pristine (100) surface of TiN, reaction [C4H9S]* + TiCl4 → Cl* + [C4H9S]TiCl3* at a full inhibitor layer of butanethiol (bound by BuSH → C4H9S* + ½ H2; 5.6 per nm²), 1.78 nm² supercell, gas pressure 10 Pa
functional: transition-state theory on rev-vdW-DF2//r2SCAN+rVV10
remark: not checked against measurements; a higher saddle may lie on the way; from a constrained structure, not a true saddle; in the adsorbed product the ligand only bridges to the surface; other bonds change too; the product can fall back, so it assumes a further step that takes 1 s; the reference layer relaxed to a lower form; the top may be a constrained point on the way into the layer; with estimated vibrations
log10 of the net rate per site in s⁻¹, ignoring competing reactions (150 °C): -34.4
log10 of the net rate per site in s⁻¹, ignoring competing reactions (250 °C): -30.4
log10 of the net rate per site in s⁻¹, ignoring competing reactions (350 °C): -27.6

amorphous Al₂O₃ surface with an OH density of 7.2 nm⁻², reaction O-H* + Mo(NtBu)2(NMe2)2 → O-Mo(NtBu)2(NMe2)* + HNMe2 (Mo(NtBu)2(NMe2)2 = bis(tert-butylimido)bis(dimethylamido)molybdenum) at a full inhibitor layer of bis(dimethylamino)dimethylsilane (bound by SiMe2(NMe2)2 + H* → SiC4H12N* + C2H7N; 1.8 per nm²), less one molecule per cell,, 1.11 nm² supercell, gas pressure 10 Pa
functional: transition-state theory on ωB97M-V//r2SCAN+rVV10
remark: not checked against measurements; crowded by its periodic images; from a constrained structure, not a true saddle; one patch of a glass that a learned potential made; the slab has a lower form; the top may be a constrained point on the way into the layer; with estimated vibrations
log10 of the net rate per site in s⁻¹, ignoring competing reactions (150 °C): 3.2
log10 of the net rate per site in s⁻¹, ignoring competing reactions (250 °C): 2.1
log10 of the net rate per site in s⁻¹, ignoring competing reactions (350 °C): 1.2

AlN(0001) with every outermost Al atom capped, 75% by NH₂ and 25% by NH₃, reaction N-H* + MoOF4 → N-MoF4(OH)*, 1.00 nm² supercell, gas pressure 10 Pa
functional: transition-state theory on optB88-vdW//r2SCAN+rVV10
remark: r2SCAN+rVV10 missed its lab check on sticking probabilities; a lower path may exist; includes a surface proton's move; other bonds change too; the polar slab has an unscreened field; the product can fall back, so it assumes a further step that takes 1 s; with estimated vibrations
log10 of the net rate per site in s⁻¹, ignoring competing reactions (150 °C): -0.8
log10 of the net rate per site in s⁻¹, ignoring competing reactions (250 °C): -3.1
log10 of the net rate per site in s⁻¹, ignoring competing reactions (350 °C): -4.7
log10 of the net rate per site in s⁻¹, ignoring competing reactions (450 °C): -5.8

amorphous SiO₂ surface with an OH density of 4.1 nm⁻², reaction C4H11O2Si* + H* → C4H10 + H2O2Si* at a full inhibitor layer of butyltrihydroxysilane (bound by Si(nBu)(OH)3 + H* → SiC4H11O2* + H2O; 2.8 per nm²), 1.45 nm² supercell
functional: transition-state theory on rev-vdW-DF2//r2SCAN+rVV10
remark: r2SCAN+rVV10 missed its lab check on layers' densities and losses; a higher saddle may lie on the way; one patch of a glass that a learned potential made; the slab has a lower form; with estimated vibrations
log10 of the net rate per site in s⁻¹, ignoring competing reactions (150 °C): -16.4
log10 of the net rate per site in s⁻¹, ignoring competing reactions (250 °C): -10.8
log10 of the net rate per site in s⁻¹, ignoring competing reactions (350 °C): -7.0
log10 of the net rate per site in s⁻¹, ignoring competing reactions (450 °C): -4.3